Computed values

When Al self-diffusion along the coherent interface of Al(111) with Ti-terminated TiN(111) (matched at 1:1 surface cells, rotated by 0°, TiN strained by -5.6% and -5.6%) is calculated with PBEsol (remark: the same calculation in r2SCAN missed its lab check; an idealized interface), the Al vacancy migration energy along [-101] is 0.63 eV and the Al vacancy migration energy along [1-21] is 0.63 eV.
When Al self-diffusion along the Σ11 (332)[1-10] symmetric tilt grain boundary in fcc Al is calculated with r2SCAN (remark: this method missed its lab check), the Al vacancy migration energy along [1-10] is 0.41 eV, the Al vacancy migration energy along [11-3] is 0.72 eV and the Em(Al_i) along [1-10], self-interstitial is 0.50 eV.